Computed values

formula & method & remark & result \\
\hline
LaScO3(001) (orthorhombic perovskite structure)/In(101) interface & r²SCAN+rVV10 & this method failed a lab check: a work of adhesion's change between two substrates & work of interfacial separation per unit area 0.73 J/m2; adhesion work (no more than twice the surface energy of the metal) 0.73 J/m2; equilibrium wetting angle θ_eq 66 ° \\
LaYO3(100) (Pnma) on Ge3N4(10-10) (P31c) & r²SCAN+rVV10 & - & interface separation energy 2.27 J/m2; minimum distance across the interface d_min 1.75 Å; interface dipole potential -1.24 eV \\
P-4m2 InGaAs2(112) [zincblende (110)] on P-3m1 TiS2(0001) & r²SCAN+rVV10 & - & interface separation energy 0.33 J/m2; minimum distance across the interface d_min 2.30 Å; interface dipole potential -1.41 eV \\
BaCu2S2(100) (Pnma) on BaTiO3(100) (Amm2) & r²SCAN+rVV10 & - & interface separation energy 1.22 J/m2; minimum distance across the interface d_min 2.40 Å; interface dipole potential -1.76 eV \\
ZrS3(001) (P2_1/m) on ZrS2(0001) (P-3m1) & r²SCAN+rVV10 & - & interface separation energy 0.26 J/m2; minimum distance across the interface d_min 3.38 Å; interface dipole potential -0.10 eV \\
CaMg2N2(0001) (P-3m1) on PbSe(100) (Fm-3m) & r²SCAN+rVV10 & - & interface separation energy 0.73 J/m2; minimum distance across the interface d_min 2.41 Å; interface dipole potential -0.98 eV \\
I41md NbP(101) on P63mc InN(10-10) & r²SCAN+rVV10 & this method failed a lab check: work of separation & interface separation energy 2.18 J/m2 \\
Au(110) (Fm-3m) on ZnSe(110) (F-43m) & r²SCAN+rVV10 & this method failed a lab check: work of separation & interface separation energy 0.88 J/m2 \\